Within HSE, the (100) face of Zr2AgAl2 in P4/mbm, tetragonal (6.6 Å film) is found to have a work function of 3.75 eV.
The (001) face of ZrCoGe in P4/nmm, tetragonal (6.4 Å film) was studied in r²SCAN, where its work function equals 2.84 eV.
The (001) face of rocksalt CrN in Fm-3m, cubic (6.1 Å film) was studied in DFT-LDA (remark: not the ground state), where its work function equals 4.01 eV.
The (010) face of Ba2SrAg in Pnma, orthorhombic (11.1 Å film) was studied in HLE17, where its work function equals 2.38 eV.
Within MVS, the (010) face of TiTaNi2Si2 in Amm2, orthorhombic (3.9 Å film) is found to have a work function of 4.60 eV.
Within DFT-LDA, Br at the Te position (next to 1 In and 2 Sb) in a sheet of BiInSb2Te6 (1 in 12) (remark: doubtful) is found to have a work function of 4.69 eV.
A (110)-oriented film of Mg4Ag5Zn (about 9 Å thick, with In for the outermost Mg) was studied in r²SCAN, where its work function equals 4.45 eV.
Within GGA-PBEsol, the (311) face of L12 NbIr3 (3.5 Å film) is found to have a work function of 4.69 eV.
The (10-10) face of EuCdSn in P63mc, hexagonal (8.5 Å film) was studied in HSE, where its work function equals 4.40 eV.
Within HSE, the (11-20) face of SrMgZn2Si2 in P-3m1, trigonal (6.3 Å film) is found to have a work function of 4.04 eV.
Within r²SCAN, the (110) face of Ag3CuAl3 in I4mm, tetragonal (10.5 Å film) (remark: doubtful: the k-mesh, or the interpolation on it, may be too coarse) is found to have a work function of 4.46 eV.
The (10-11) face of Ca6Sn2O in P-3m1, trigonal (12.3 Å film) was studied in HISS, where its work function equals 3.10 eV.
Within DFT-LDA, the (101) face of CaCu8As4 in I4/m, tetragonal (3.6 Å film) is found to have a work function of 4.81 eV.
Within r²SCAN, the (10-10) face of Mg6RhBi2 in P-62m, hexagonal (14.0 Å film) is found to have a work function of 3.67 eV.
The (100) surface of ScPd2Cu in I4/mmm (6.0 Å film) was studied in r²SCAN, where its work function equals 4.03 eV.
The (101) face of Sc2BiO2 in I4/mmm, tetragonal (7.0 Å film) was studied in MS-B86bl (remark: doubtful: the k-mesh, or the interpolation on it, may be too coarse), where its work function equals 2.82 eV.
The (110) face of V2Mo in I4/mmm, tetragonal (6.4 Å film) was studied in DFT-LDA, where its work function equals 5.25 eV.
The (10-10) face of Mg3Y2Au4 in P-3m1, trigonal (12.3 Å film) was studied in GGA-PBEsol (remark: doubtful: the cell's symmetry or starting geometry may have kept it from a lower structure), where its work function equals 3.29 eV.
Within HSE, the (0001) face of Ba3SrPt3 in R-3, rhombohedral (12.0 Å film) is found to have a work function of 1.96 eV.
The (101) face of MnRh5In4 in P4/mmm, tetragonal (6.2 Å film) was studied in GGA-PBEsol, where its work function equals 4.02 eV.
Within r²SCAN, the (110) face of CaSc4Pd5 in P4/mmm, tetragonal (7.0 Å film) is found to have a work function of 3.46 eV.
Within HSE, the (110) face of RuIrO4 in I41md, tetragonal (11.2 Å film) is found to have a work function of 6.17 eV.
Within HSE12s+SOC, the (11-20) face of Bi2AsS in R-3m, rhombohedral (8.0 Å film) is found to have a work function of 4.23 eV.
Within HSE, the (10-11) face of AlB2-type ScB2 (8.5 Å film) is found to have a work function of 3.87 eV. In experiments on ScB2 (P6/mmm), the work function is 2.9 eV (Richardson constant 4.6 A/cm2K2).